r2SCAN+U gives the (111) surface of Cu2NiTeO6 (Ibca) a specific surface energy of 1.14 J/m2.
DFT-HSE06 predicts that NaNdTi2O6 (Pmc21) (remark: 4f levels left out) has a calculated bandgap energy of 4.23 eV.
vdW-DF-cx predicts that the (01-13) face of Ta2CSe2 (P3m1) has a specific surface energy of 1.35 J/m2.
r2SCAN, against HSE06's band edges gives Cd incorporated on the Y sublattice in CaFe2O4-type strontium yttrium oxide an acceptor ionization energy of 0.95 eV and a distance of the deepest charge transition level from the closer band edge of 0.95 eV.
DFT-r2SCAN predicts that La3Ni2B2N3 (I4/mmm) has an enthalpy of formation of -1.15 eV atom⁻¹.
DFT-r2SCAN predicts that MgZnSnO4 (P4122) has an enthalpy of formation of -2.15 eV atom⁻¹.
DFT-r2SCAN predicts that In2WO6 (P212121) has a magnetic moment of 0.00 Bohr magnetons per atom.
DFT-r2SCAN predicts that La2Au17 (R-3m) has a density of 15.98 g/cm^3, an energy relative to the most stable decomposition products of 26 meV/atom, a cohesive energy of the solid of 3.78 eV atom⁻¹ and a density of states at the Fermi energy of 0.40 per eV per atom.
DFT-r2SCAN predicts that the (001) face of CaRu2As2 (I4/mmm) (remark: on (001), C nearest to As, O to As and Ca) has an energy barrier for CO2 dissociation from the molecularly adsorbed state (r²SCAN) of 2.15 eV, a kinetic barrier to dissociative adsorption of CO2 gas with the r2SCAN meta-GGA of 0.694 eV and a DFT-r2SCAN transition-state energy for bond cleavage in CO2 of 0.69 eV.
DD-r2SCANH with spin-orbit coupling predicts that Cd2Ge2As3P (C2) has an offset of the lowest direct gap above the band gap computed with DD-r²SCANH of 0.00 eV.
DFT-r2SCAN predicts that Mn3MoSe6 (R-3) has a modulus of rigidity of 30 GPa and an E of 77 GPa.
DFT-r2SCAN gives CdGaSbS (R3m) a volume of 27.2 Å^3/atom.